{"formula": "rhombohedral SrCaSe₂(10-17) surface", "sg": "#166", "case": "top layer half a layer of Ca, then Se", "xc": "r²SCAN+rVV10", "outward relaxation of surface Ca atoms relative to the slab center [Å]": -0.23}
{"formula": "6H-zinc selenide(21-30) surface", "sg": "#186", "case": "top layer ZnSe, then ZnSe", "xc": "DFT-r2SCAN", "outward relaxation of surface Se atoms relative to the slab center [Å]": 0.20}